Computed values

1. C<sub>16</sub>H<sub>14</sub>N<sub>2</sub>O<sub>5</sub> (space group #2): r²SCAN+rVV10 mean Bader charge on carbon atoms 0.07 e, mean Bader charge on hydrogen atoms 0.11 e, mean Bader charge on oxygen atoms -0.64 e, mean Bader charge on nitrogen atoms 0.33 e
2. Hf1 Sc8 Zr2 (space group #12): r²SCAN second-order elastic constant C<sub>11</sub> 105 GPa, second-order elastic constant C<sub>12</sub> 47.3 GPa, second-order elastic constant C<sub>13</sub> 25.3 GPa, second-order elastic constant C<sub>22</sub> 76.6 GPa, second-order elastic constant C<sub>23</sub> 48.3 GPa, second-order elastic constant C<sub>33</sub> 104 GPa